Simulation summary

compound & symmetry & case & theory & remark & surface energy σ [J/m^2] & experiment \\
\hline
RuCuAl$_4$(11-20) slab & R-3m, No. 166 & thickness t = 6.1 Å & DFT-PBEsol & - & 1.53 & - \\
Mg$_5$ZnO$_6$(100) slab & C2/m, No. 12 & thickness t = 6.4 Å & rigid-ion Morse (force field) & - & 1.10 & - \\
alpha-quartz GeO2 & P3121 & (0001) surface, 7.5 Å film & DFT (LDA) & - & 0.98 & - \\
MnP-type nickel germanide(100) slab & - & thickness t = 8.0 Å & DFT-PBE & doubtful: it includes the strain energy of another functional's geometry & 1.67 & - \\
Cd$_6$Te$_5$Se(10-10) slab & P31m, No. 157 & thickness t = 6.9 Å & Stillinger-Weber (force field) & - & 0.60 & - \\
LuNiP(110) slab & F-43m, No. 216 & thickness t = 8.2 Å & PET-OMat-S+D3(BJ) (machine-learned potential) & - & 1.81 & - \\
CuPt-ordered In$_2$PAs(11-20) slab & R3m, No. 160 & thickness t = 4.2 Å & PET-MAD-S 1.6+D3(BJ) (machine-learned potential) & - & 0.65 & - \\
SnGe$_2$Te$_3$(010) slab & Cm, No. 8 & thickness t = 6.5 Å & DFT (r2SCAN) & doubtful: it includes the strain energy of another functional's geometry & 0.34 & - \\
HfSiO4 & I41/amd & (110) surface, 4.7 Å film & PET-MAD-S 1.6 (machine-learned potential) & - & 1.54 & - \\
CdHgZnS$_3$(11-20) slab & P3m1, No. 156 & thickness t = 8.0 Å & DFT-PBEsol & - & 0.32 & - \\
antifluorite potassium sulfide(111) slab & - & thickness t = 4.2 Å & DFT (r2SCAN) & - & 0.21 & - \\
PbSnSe$_2$(11-20) slab & R-3m, No. 166 & thickness t = 4.3 Å & DFT-PBEsol & - & 0.25 & - \\
C11b Ti$_2$Pd(110) slab & - & thickness t = 6.6 Å & DFT-PBE & - & 1.96 & - \\
wurtzite indium nitride(11-20) slab & P6$_3$mc, No. 186 & thickness t = 5.3 Å & PW91 & doubtful: it includes the strain energy of another functional's geometry & 1.42 & - \\
Sr$_4$In$_2$PN(010) slab & Amm2, No. 38 & thickness t = 7.9 Å & r2SCAN+SOC & doubtful: it includes the strain energy of another functional's geometry & 0.61 & - \\
In3AlP4 & P3m1 & (11-20) surface, 6.1 Å film & PET-OMat-S+D3(BJ) (machine-learned potential) & - & 0.81 & - \\
FeGeSi(010) slab & Ima2, No. 46 & thickness t = 8.5 Å & DFT-PBEsol & - & 1.94 & - \\
tantalum pentoxide(100) slab & Pmmn, No. 59 & thickness t = 9.7 Å & revPBE & doubtful: it includes the strain energy of another functional's geometry & 0.64 & - \\
TaNbCN(100) slab & Pmm2, No. 25 & thickness t = 7.8 Å & DFT (r2SCAN) & doubtful: it includes the strain energy of another functional's geometry & 2.80 & - \\
TiNbB$_2$(010) slab & Amm2, No. 38 & thickness t = 8.2 Å & DFT (LDA) & doubtful: it includes the strain energy of another functional's geometry & 4.05 & - \\
MgCdZn$_2$S$_4$(010) slab & Cm, No. 8 & thickness t = 7.8 Å & DFT-PBEsol & - & 0.45 & - \\
copper disulfide(001) slab & Pa-3, No. 205 & thickness t = 5.7 Å & PBE+D3 & doubtful: it includes the strain energy of another functional's geometry & 0.51 & - \\
AlCu(10-10) slab & R-3m, No. 166 & thickness t = 5.6 Å & PET-OMat-S (machine-learned potential) & - & 1.11 & - \\
B20 chromium monosilicide(001) slab & - & thickness t = 6.8 Å & WC & doubtful: it includes the strain energy of another functional's geometry & 2.56 & - \\
AgIn & C2/m & (100) surface, 14.4 Å film & DFT-PBE & - & 0.43 & - \\
silver(001) slab & Fm-3m, No. 225 & thickness t = 8.1 Å & SCC-DFTB (tight binding) & - & 1.19 & Ag (Fm-3m): mean surface energy = 1.14 J/m² \\
ScZn$_2$(001) slab & I4$_1$/amd, No. 141 & thickness t = 11.8 Å & DFT (LDA) & doubtful: it includes the strain energy of another functional's geometry & 1.17 & - \\
CuAsN$_2$(110) slab & I-42d, No. 122 & thickness t = 6.4 Å & MACE-MPA-0 (machine-learned potential) & - & 0.44 & - \\
rutile iridium oxide(001) slab & - & thickness t = 6.3 Å & DFT-PBEsol & - & 2.59 & - \\
rock salt potassium fluoride(001) slab & - & thickness t = 16.3 Å & DFT-PBE & - & 0.18 & - \\
rock-salt PbSe & Fm-3m & (001) surface, 18.5 Å film & PET-OMat-S (machine-learned potential) & - & 0.15 & - \\
orthorhombic MgGeN2 & Pna21 & (100) surface, 13.9 Å film & DFT (LDA) & doubtful: it includes the strain energy of another functional's geometry & 1.92 & - \\